| Compound | Case | Theory | Remark | Change in Griffith work of interfacial separation per solute atom (Rice-Wang, negative if embrittling), solute at the energetically preferred site on either fracture surface [eV] |
|---|---|---|---|---|
| Ti at the Σ11 (113)[1-10] symmetric tilt grain boundary in bcc Mo | one solute atom per 0.99 nm² | DFT-PBEsol | only its sign in r2SCAN was checked against measurements | 0.16 |